Calculated properties

Compound & Symmetry & Theory & E$_f$ [eV per atom] \\
\hline
orthorhombic MgLaB$_3$O$_7$ & Cmme & r2SCAN meta-GGA & -3.02 \\